Simulation summary

With DFT-HSE06, we obtain for monoclinic Fe3Pt2Ni (space group C2/m) a density of states within about 0.2 eV of the Fermi level of 0.297 states/eV per atom, a spin polarisation near the Fermi level of -23.54 % and a largest spin moment on one atom of 3.489 μB.

With HISS, we obtain for the (100) facet of tetragonal Nb2TiMoC4 (space group I-4m2) (slab thickness = 6.6 Å) a density of states within about 0.2 eV of the Fermi level of 0.353 states/eV per atom.

With r²SCAN+SOC, we obtain for the (010) facet of monoclinic Zr2Ta3Ge4 (space group P2_1/c) (slab thickness = 10.4 Å) a density of states within about 0.2 eV of the Fermi level of 0.453 states/eV per atom.

With SOGGA, we obtain for the (110) facet of monoclinic ZrTiC (space group C2/m) (slab thickness = 12.2 Å) a density of states within about 0.2 eV of the Fermi level of 0.784 states/eV per atom.